TiTaNiPd in P4mm, No. 99
functional: DFT-r2SCAN
palladium 4d occupation number per atom: 9.2
occupied Pd 4d band centre relative to E$_F$: -3.63 eV

W$_2$MoTe$_4$Se$_2$ in P3m1, No. 156
functional: r2SCAN+rVV10
tellurium 5p occupation number per atom: 4.1
normalized first moment of the occupied Te 5p projected density of states about the VBM: -3.23 eV
selenium 4p occupation number per atom: 4.3
normalized first moment of the occupied Se 4p projected density of states about the VBM: -3.97 eV

Sr2ScBi2 in Ibam
functional: r2SCAN+rVV10
scandium 3d occupation number per atom: 1.9
normalized first moment of the occupied Sc 3d projected density of states about the VBM: -1.48 eV
bismuth 6s occupation number per atom: 1.8
normalized first moment of the occupied Bi 6s projected density of states about the VBM: -10.93 eV
bismuth 6p occupation number per atom: 4.6
normalized first moment of the occupied Bi 6p projected density of states about the VBM: -2.35 eV

Ru$_2$Ir$_3$ in C2/c, No. 15
functional: DFT-r2SCAN
ruthenium 4d occupation number per atom: 7.2
occupied Ru 4d band centre relative to E$_F$: -3.54 eV
iridium 5d occupation number per atom: 7.8
occupied Ir 5d band centre relative to E$_F$: -4.17 eV